HSEsol run on zincite (ZnO), Sn on the Zn site adjacent to Cu on the Zn site, in its lowest form at each charge (remark: not checked against measurements) finished: lowest eigenvalue of the elastic dipole tensor in charge state +2, with the Fermi level at the VBM (positive for lattice expansion) = 8.9 eV, elastic dipole P_mid (intermediate eigenvalue, positive for outward expansion of the crystal), charge +2, EF = VBM = 12.0 eV, P1 in the +2 charge state for EF = Ev (elastic dipole principal values ordered P1 ≥ P2 ≥ P3, positive for dilatation of the crystal) = 13.1 eV
DFT (r2SCAN) run on amorphous phase of In-Ga-Zn-O with 3:1:1 cation stoichiometry, Zn atom (bonded to 4 O; 3.67 Å from the defect) at an O vacancy with one H 3.6 Å away (charge -1; as H on metal; the missing O was bonded to 2 In and 1 Zn; the metals nearest to the vacant site are In at 1.6 Å, In at 2.1 Å, In at 2.2 Å, Zn at 2.6 Å and Zn at 3.1 Å) (remark: such values missed their lab check; a learned potential made the glass; it may ionize in a larger cell; metals trap two of the electrons, and in HSE06 such forms are almost never as stable as charge +1) finished: electric quadrupole interaction constant C_Q(⁶⁷Zn) = 19.4 MHz, EFG asymmetry parameter η = 0.72
rev-vdW-DF2 run on surface reaction CH3CCH_ads → CH3CC_ads + H_ads on single-crystal W(110) finished: d(C–H) at the transition state for the bond being cleaved = 1.67 Å, absolute value of the transition-state imaginary frequency, frozen slab = 1047 cm-1, Q_ads^TS (Bader, net) = -1.37 e, zero-point vibrational energy correction to the forward reaction barrier = -0.16 eV
binary-encounter-Bethe (BEB) theory on G0W0 levels//ωB97X-D3(BJ) run on gaseous LaH(tBu)2, name: bis(tert-butyl)hydridolanthanum (remark: not checked against measurements) finished: maximum total electron ionization cross section σ_max = 32.3 Å², electron ionization (EI) cross-section peak energy = 66 eV